CoV₅(010) surface in Cmmm, film thickness 12.2 Å | HISS | DOS near E_F (about ±0.2 eV) 0.621 states/eV per atom
SrAu6Ge in R-3m, (10-10) surface, 9.9 Å film | WC | DOS near E_F (about ±0.2 eV) 0.319 states/eV per atom